Computed values

r2SCAN with HSE06 band edges gives the point defect B$_{O}$ in rutile SnO$_{2}$ (P4$_{2}$/mnm) (in the growth that favours it most, with chemical potentials relative to the elements of -2.24 eV for B and -2.81 eV for O) (remark: not checked against measurements) a formation energy in the +3 charge state with the Fermi level at the valence band maximum of -4.51 eV.
rev-vdW-DF2 gives benzotriazole adsorbed on bare RuAl(110) (coverage 1.00 per nm², intact) (remark: the same calculation in r2SCAN+rVV10 missed its lab check) a ΔE$_{ads}$ (negative means binding) of -2.49 eV.